r2SCAN+rVV10 run on a-HfO2 with OH coverage of 6.7 nm⁻², surface O atom (bonded to Hf, and to Hf of the adsorbate; level with the adsorbate-free surface's top heavy atom) beside the adsorbed product of the step O-HfCl3* + H2O → O-HfCl2(OH)* + HCl (earlier: HfCl4 binds at O-H and loses Cl as HCl), adsorbed at an areal density of 0.84/nm² (remark: one small patch, and a learned potential made the glass; the product may have lower forms) finished: interatomic distance between bonded O and Hf atoms = 2.04 Å, r(O_surf–Hf_ads) = 1.87 Å